crystal & symmetry & case & functional & result \\
\hline
ordered In0.5Ga0.5S & - & two-dimensional structure, in-plane ε_xx = ε_yy = +3% & PBEsol & strain energy 13.49 meV per atom; average in-plane stress σ_2D (+ tensile, − compressive) 2.442 N/m \\
Si3H & - & two-dimensional structure, in-plane ε_xx = ε_yy = -1% & BLYP & strain energy 2.346 meV per atom; average in-plane stress σ_2D (+ tensile, − compressive) -2.075 N/m \\
ordered Mg0.25Cd0.75S & R3m & +2.4% uniaxial deformation along [0001] & PBEsol & strain energy 2.846 meV per atom; applied uniaxial stress (σ > 0 for tension) 1.709 GPa \\
ordered Cd0.5Hg0.5S & P3m1 & under biaxial strain of +1.5% in the (0001) plane, other dimensions fixed & Stillinger-Weber (force field) & strain energy 5.264 meV per atom; average in-plane stress (σ_xx + σ_yy)/2 (tensile > 0) 2.192 GPa \\
Hf2ZrNbO8 & Pmm2 & +2% [100] uniaxial strain, lateral dimensions fixed & PET-OMAD-S (machine-learned potential) & strain energy 5.244 meV per atom; applied uniaxial stress (σ > 0 for tension) 7.604 GPa \\
Na2BaMgP2O8 & P-3 & (0001) biaxial strain, ε = -2.25% & PBE & strain energy 8.396 meV per atom; average in-plane stress (σ_xx + σ_yy)/2 (tensile > 0) -4.685 GPa \\
InGa2ScN4 & P3m1 & +1% uniaxial strain along [0001] & CHGNet 0.3.0 (machine-learned potential) & strain energy 0.578 meV per atom; applied uniaxial stress (σ > 0 for tension) 1.342 GPa \\
AlVAs2Br2 & I-4m2 & (001) biaxial strain, ε = +1% & MACE-MPA-0 (machine-learned potential) & strain energy 1.787 meV per atom; average in-plane stress (σ_xx + σ_yy)/2 (tensile > 0) 1.177 GPa \\
CdMg2ZnS3Se & Cm & (001) biaxial strain, ε = +1.2% & SevenNet-0+D3(BJ) (machine-learned potential) & strain energy 1.068 meV per atom; average in-plane stress (σ_xx + σ_yy)/2 (tensile > 0) 0.610 GPa \\
BST50 (BaSrTi2O6) & Fm-3m & (001) biaxial strain, ε = -0.75% & r2SCAN & strain energy 1.831 meV per atom; average in-plane stress (σ_xx + σ_yy)/2 (tensile > 0) -2.869 GPa \\
ordered InTe0.5Se0.5 & P-6m2 & (0001) biaxial strain, ε = +3% & rev-vdW-DF2 & strain energy 10.82 meV per atom; average in-plane stress (σ_xx + σ_yy)/2 (tensile > 0) 1.672 GPa \\
ordered Hf0.25Zr0.75O2 & Amm2 & +0.75% uniaxial deformation along [010] & PBE & strain energy 0.382 meV per atom; applied uniaxial stress (σ > 0 for tension) 1.495 GPa \\
ordered WS1.5Se0.5 & - & two-dimensional structure, in-plane ε_xx = ε_yy = +3% & PET-OMat-S (machine-learned potential) & strain energy 25.36 meV per atom; average in-plane stress σ_2D (+ tensile, − compressive) 4.304 N/m \\
HfZr2N3 & P-3m1 & +1% uniaxial strain along [11-20] & PET-OMat-S (machine-learned potential) & strain energy 1.450 meV per atom; applied uniaxial stress (σ > 0 for tension) 3.803 GPa \\
rock-salt scandium nitride & Fm-3m & shear strain of +2.25% between the [110] and [001] directions & PET-OMat-S (machine-learned potential) & strain energy 2.939 meV per atom; stress in shear 3.644 GPa \\
CaPtCdSn & Amm2 & under biaxial strain of +3% in the (010) plane, other dimensions fixed & MACE-MPA-0 (machine-learned potential) & strain energy 14.78 meV per atom; average in-plane stress (σ_xx + σ_yy)/2 (tensile > 0) 3.202 GPa \\